Simulation summary

crystal; space group; theory; remark; zone-centre transverse optical phonon frequency [cm-1]; observed
wurtzite GaN; -; RPBE; the highest polar mode's; 511; zone-centre TO phonon = 560 cm⁻¹ (wurtzite, E1 (E perpendicular to c))
1T-SnS2; -; revPBE; "it relaxed far from the starting structure; the highest polar mode's"; 333; -
B1 RbI; -; optB88-vdW; -; 81.1; zone-centre TO phonon = 74.3 cm⁻¹ (table mostly at 300 K)
Ca12Al14O33; I-4; RPBE; the highest polar mode's; 870; -
ZrS3; P21/m; RPBE; the highest polar mode's; 524; -
Ag2WO4; Pnn2; revPBE+D3; the highest polar mode's; 853; -
xenotime TmPO4; -; B3LYP; the highest polar mode's; 1053; -
zinc-blende GaAs; F-43m; rVV10; -; 247; zone-centre TO phonon = 8.06 THz (cubic)
rock-salt EuSe; -; optB86b-vdW; -; 146; zone-centre TO phonon = 130 cm⁻¹ (cubic, 4.2 K, Raman scattering)
B2 TlCl; -; r2SCAN+rVV10; -; 61.2; zone-centre TO phonon = 63 cm⁻¹ (infrared reflectivity oscillator fit)